{"formula": "TaC (tantalum(IV) carbide)", "sg": "#225", "case": "vacancy-assisted Ru migration, on Ta's site, paired with a vacancy of Ta", "xc": "r2SCAN meta-GGA", "remark": "this method missed its lab check", "extrinsic diffusion activation energy (fixed vacancy concentration) [eV]": 4.48}
{"formula": "HfN (hafnium(III) nitride)", "sg": "#225", "case": "vacancy-assisted Ag migration, on N's site, paired with a vacancy of N", "xc": "RPBE on r2SCAN geometries", "remark": "the same calculation in r2SCAN missed its lab check", "extrinsic diffusion activation energy (fixed vacancy concentration) [eV]": 2.83}
{"formula": "CuAl2 (copper dialuminide)", "sg": "#140", "case": "vacancy-assisted Na migration, on Al's site, paired with a vacancy of Al", "xc": "optB86b-vdW on r2SCAN geometries", "remark": "the same calculation in r2SCAN missed its lab check; an upper bound", "extrinsic diffusion activation energy (fixed vacancy concentration) [eV]": 0.39}
{"formula": "MoSi2 (moly disilicide)", "sg": "#139", "case": "vacancy-assisted Zn migration, on Si's site, paired with a vacancy of Si", "xc": "r2SCAN meta-GGA", "remark": "this method missed its lab check; may not be converged with the cell's size", "extrinsic diffusion activation energy (fixed vacancy concentration) [eV]": 0.99}